InS, two-dimensional (2D) nanosheet, at the lattice parameters of InSe by DFT-PBE => hole mass (harmonic mean over directions) 0.543 m_e
HfZrSnS₆, two-dimensional (2D) nanosheet, strained -1.2% along both in-plane axes by DFT-r2SCAN => electron affinity 5.8 eV